monoclinic Ag2 In1 S2 Se1 in Cc
functional: WC
remark: doubtful: the average over energy may be far from the value at the Fermi level itself, and can even change the other way
density of electronic states g(E) within roughly 0.4 eV on either side of the Fermi level: 0.486 states/eV per atom

tetragonal Fe1 Ni9 Ti2 in P4/mmm
functional: HISS
density of electronic states g(E) within roughly 0.4 eV on either side of the Fermi level: 0.221 states/eV per atom
degree of spin polarisation around EF: -0.42 %
maximum local spin moment: 3.624 μ_B

In4Pd6SnPb in C2/m
functional: r2SCAN
density of electronic states g(E) within roughly 0.4 eV on either side of the Fermi level: 0.297 states/eV per atom

trigonal Hf4 S9 Te1 Zr1 in P3m1, +0.5% (0001) biaxial strain
functional: r2SCAN+D3(BJ)
density of electronic states g(E) within roughly 0.4 eV on either side of the Fermi level: 0.180 states/eV per atom
E_strained − E_unstrained: 0.440 meV per atom
average of the two in-plane principal stresses (tension taken as positive): 0.769 GPa

Sc2Pt9Ga in P4/mmm
functional: r2SCAN
density of electronic states g(E) within roughly 0.4 eV on either side of the Fermi level: 0.582 states/eV per atom
Hill shear modulus: 90.58 GPa
E_Hill: 239.7 GPa
C11: 316.9 GPa
C12: 180.2 GPa
C13: 180.5 GPa

trigonal Mo3 Nb1 Se6 Te2 in P3m1, at a pressure of 4 GPa
functional: rev-vdW-DF2
density of electronic states g(E) within roughly 0.4 eV on either side of the Fermi level: 0.312 states/eV per atom

MnCoNi2 in Pmmm, +1.5% biaxial strain in the (001) plane, other dimensions held
functional: LDA
density of electronic states g(E) within roughly 0.4 eV on either side of the Fermi level: 1.376 states/eV per atom
maximum local spin moment: 2.672 μ_B

orthorhombic Co1 Fe5 Zn2 in Pbam
functional: PBEsol
density of electronic states g(E) within roughly 0.4 eV on either side of the Fermi level: 0.811 states/eV per atom
maximum local spin moment: 2.452 μ_B

orthorhombic Cr1 Ni6 W1 in Pmm2
functional: PBEsol
density of electronic states g(E) within roughly 0.4 eV on either side of the Fermi level: 0.938 states/eV per atom
maximum local spin moment: 1.351 μ_B

orthorhombic Co4 Cr3 Fe1 in Fmm2
functional: PBEsol
density of electronic states g(E) within roughly 0.4 eV on either side of the Fermi level: 1.057 states/eV per atom

rhombohedral O8 Pt4 Zn1 in R3̄m
functional: WC
density of electronic states g(E) within roughly 0.4 eV on either side of the Fermi level: 0.417 states/eV per atom

trigonal Mo3 Se2 Sn1 Te6 in P3m1
functional: HSE06
density of electronic states g(E) within roughly 0.4 eV on either side of the Fermi level: 0.162 states/eV per atom

4Hc-TaSe2 in P63mc, +6.75% shear strain between [11-20] and [0001]
functional: LDA
density of electronic states g(E) within roughly 0.4 eV on either side of the Fermi level: 0.685 states/eV per atom

TaTiSi4 in P2/c, +0.75% biaxial strain in the (100) plane
functional: r2SCAN
density of electronic states g(E) within roughly 0.4 eV on either side of the Fermi level: 0.277 states/eV per atom
E_strained − E_unstrained: 1.859 meV per atom
average of the two in-plane principal stresses (tension taken as positive): 2.724 GPa

tetragonal Cu1 Nb2 Ru1 in P4/mmm
functional: r2SCAN
density of electronic states g(E) within roughly 0.4 eV on either side of the Fermi level: 0.905 states/eV per atom

trigonal Hf3 Se5 Te3 Ti1 in P3m1, +1.6% uniaxial strain parallel to [11̄00]
functional: r2SCAN+D3(BJ)
density of electronic states g(E) within roughly 0.4 eV on either side of the Fermi level: 0.256 states/eV per atom
E_strained − E_unstrained: 2.045 meV per atom
uniaxial stress (tension positive): 1.531 GPa

orthorhombic In1 Na1 O1 in Pmmm, at a pressure of 2.5 GPa
functional: SCAN
density of electronic states g(E) within roughly 0.4 eV on either side of the Fermi level: 0.208 states/eV per atom

CaCePd2As2 in Pmma, -1.6% uniaxial strain along [001]
functional: r2SCAN
density of electronic states g(E) within roughly 0.4 eV on either side of the Fermi level: 0.544 states/eV per atom
degree of spin polarisation around EF: 41.62 %
maximum local spin moment: 0.749 μ_B

tetragonal Cr1 Fe1 Ta2 in P4₂/mmc
functional: PBEsol
density of electronic states g(E) within roughly 0.4 eV on either side of the Fermi level: 0.755 states/eV per atom
degree of spin polarisation around EF: 12.19 %
maximum local spin moment: 0.378 μ_B
energy relative to the ordered Fm3̄m structure: 7.614 meV per atom

monoclinic Al1 O4 Ru1 in P2₁/c
functional: PBEsol
density of electronic states g(E) within roughly 0.4 eV on either side of the Fermi level: 0.561 states/eV per atom
degree of spin polarisation around EF: -17.68 %
maximum local spin moment: 0.472 μ_B

Hf4CO in I41md
functional: PBEsol
density of electronic states g(E) within roughly 0.4 eV on either side of the Fermi level: 0.418 states/eV per atom
energy relative to the Cmmm phase: -3.15 meV per atom

Hf3Te in I-4
functional: LDA
density of electronic states g(E) within roughly 0.4 eV on either side of the Fermi level: 0.694 states/eV per atom

trigonal Fe2 O9 Ru1 Sr3 in P3̄m1
functional: GAM
density of electronic states g(E) within roughly 0.4 eV on either side of the Fermi level: 0.293 states/eV per atom
degree of spin polarisation around EF: 27.00 %
maximum local spin moment: 3.470 μ_B

tetragonal As7 Ga2 In2 Sc3 in I4mm
functional: r2SCAN
density of electronic states g(E) within roughly 0.4 eV on either side of the Fermi level: 0.335 states/eV per atom

C14H8AuP6O2 in P-1, at 3 GPa
functional: BEEF-vdW
density of electronic states g(E) within roughly 0.4 eV on either side of the Fermi level: 0.091 states/eV per atom

monoclinic Mo1 S8 Sn2 Zr1 in C2/m
functional: AM05
density of electronic states g(E) within roughly 0.4 eV on either side of the Fermi level: 0.460 states/eV per atom

orthorhombic B4 La2 Mn4 Rh1 in Fmmm
functional: PBEsol+SOC
density of electronic states g(E) within roughly 0.4 eV on either side of the Fermi level: 0.684 states/eV per atom
maximum local spin moment: 1.909 μ_B
maximum absolute site-resolved orbital moment m_orb: 0.028 μ_B

orthorhombic Ge1 Hf1 in Pnma
functional: PBEsol
density of electronic states g(E) within roughly 0.4 eV on either side of the Fermi level: 0.278 states/eV per atom
Hill shear modulus: 74.18 GPa
E_Hill: 189.1 GPa
Poisson's ratio (Voigt–Reuss–Hill average): 0.275
polycrystalline longitudinal elastic wave velocity vl: 4.519 km/s
transverse sound velocity vt of the polycrystalline aggregate: 2.517 km/s

BaVSe2H in P4/mmm
functional: N12
remark: not the ground state
density of electronic states g(E) within roughly 0.4 eV on either side of the Fermi level: 0.719 states/eV per atom
maximum local spin moment: 1.684 μ_B

Zr3TiSe4 in Fdd2
functional: r2SCAN
density of electronic states g(E) within roughly 0.4 eV on either side of the Fermi level: 0.468 states/eV per atom

rhombohedral Pb4 Ti7 in R3̄m
functional: r2SCAN
density of electronic states g(E) within roughly 0.4 eV on either side of the Fermi level: 1.006 states/eV per atom

trigonal Re2 Se5 Sn2 Te3 in P3m1, at a pressure of 2 GPa
functional: MS-PBEl
remark: doubtful: the average over energy may be far from the value at the Fermi level itself, and can even change the other way
density of electronic states g(E) within roughly 0.4 eV on either side of the Fermi level: 0.545 states/eV per atom